Ag37Bi2 [P-3]; r²SCAN; net magnetic moment 0.00 μB/atom
NaSr4B3N6 [Im-3m]; GGA-PBEsol; net magnetic moment 0.00 μB/atom
Lu2SnS4 [Fd-3m]; r2SCAN+rVV10; net magnetic moment 0.00 μB/atom
HfZr35Ni11N12Po [P1]; r²SCAN; net magnetic moment 0.00 μB/atom
PrCo2Ga [Pmma]; r²SCAN (remark: 4f moments left out; the magnetic order is undecided); net magnetic moment 0.90 μB/atom
Cu3Ta7O19 [P63/m]; HSE; net magnetic moment 0.00 μB/atom
BiHgO2I [P4mm]; r2SCAN+D4; net magnetic moment 0.00 μB/atom
PbBiAl2O5F [P4/m]; r²SCAN; net magnetic moment 0.00 μB/atom
Nb2HgC [P-3m1]; r²SCAN; net magnetic moment 0.00 μB/atom
CuAlF6 [P21/c]; r2SCAN+rVV10; net magnetic moment 0.00 μB/atom
Hf2MnIr [P4/mmm]; r²SCAN; net magnetic moment 0.00 μB/atom
Zr2Co3Sn2 [Pn-3m]; r²SCAN (remark: the magnetic order is undecided); net magnetic moment 0.40 μB/atom
Ru2PtSn6 [P-3m1]; r²SCAN; net magnetic moment 0.00 μB/atom
Th5Be4Ga2Ge2Si3 [P3m1]; r²SCAN; net magnetic moment 0.00 μB/atom
InTa4Se8 [R3m]; r²SCAN (remark: the magnetic order is undecided); net magnetic moment 0.08 μB/atom
KHgF3 [Pnma]; r²SCAN; net magnetic moment 0.00 μB/atom
CrNb2AsTe3 [P21/m]; r²SCAN (remark: the magnetic order is undecided); net magnetic moment 0.43 μB/atom
Bi23MoSe30S6 [Cm]; r2SCAN+rVV10 (remark: the magnetic order is undecided); net magnetic moment 0.05 μB/atom
Hg26SiCS26 [R3m]; HSEsol; net magnetic moment 0.00 μB/atom
Sr8Ga16S31 [P1]; HSE; net magnetic moment 0.00 μB/atom
Ba3Sc2O5Cl2 [I4/mmm]; HSE; net magnetic moment 0.00 μB/atom
molybdic anhydride [I41/a]; r²SCAN; net magnetic moment 0.00 μB/atom
Sc6TeO12 [R-3]; r²SCAN; net magnetic moment 0.00 μB/atom
Zn16RuSi15N32 [P1]; r2SCANh; net magnetic moment 0.00 μB/atom